Computed values

Q: What does harmonic transition-state theory on r2SCAN+rVV10//rev-vdW-DF2 give for the reaction Al(CH3)(Cp)* → Al(CH3)* + (Cp)* on Al-terminated RuAl(100) (remark: the same calculation in rev-vdW-DF2 missed its lab check on barriers)?
A: The log10 of the forward rate constant in s⁻¹ at 200 °C is 6.5, the log10 of the forward rate constant in s⁻¹ at 300 °C is 7.8, the log10 of the forward rate constant in s⁻¹ at 400 °C is 8.8 and the lg(k_rev/s⁻¹) at 300 °C, site-normalised, unit coverages is 11.6.

Q: What does optB88-vdW//rev-vdW-DF2 give for PtF2(ad) + H(ad) → PtF(ad) + HF(ad) on PtSi(011) (Si termination, b < a < c) (remark: the same calculation in rev-vdW-DF2 missed its lab check; a lower minimum lies just before the saddle; only an estimate, as no saddle converged; further bonds break past the saddle)?
A: The activation barrier from reactants adsorbed at infinite separation is 1.01 eV.

Task: estimate the r2SCAN+rVV10 result for W(NtBu)2(NMe2)2 adsorbed on bare Co(0001) (coverage 0.68 per nm², intact) (remark: the program warned about an electronic state).
Answer: shortest bond from adsorbate N to surface Co 2.01 Å, largest W-N bond length change upon adsorption 0.086 Å, largest C-N bond length change upon adsorption 0.043 Å and largest C-H bond length change upon adsorption 0.014 Å

Q: What does HSE06 ΔSCF on r2SCAN+rVV10 geometries give for a C atom (in C5HF6O2, which has no bond to the surface; bonded to 3 F and C; one of 2 alike) of reacted hexafluoroacetylacetone (enol) (split into C5HF6O2 (with no bond to the surface) and H (on O)) on hydroxyl-covered (0001) face of alpha-Al2O3 bearing 15.3 bridged OH groups per square nanometre (surface concentration Γ = 0.73 nm⁻²) (remark: not checked against measurements; other products may be lower)?
A: The shift in C 1s binding energy from that of C bonded to 3 F and C in hexafluoroacetylacetone vapor (1.32, 1.34, 1.35 and 1.54 Å from its non-hydrogen neighbors) is -2.27 eV.